First-principles data

* ScPtIn<sub>2</sub> (Cmcm), (001) surface, 15.1 Å thick: HSEsol work function 4.07 eV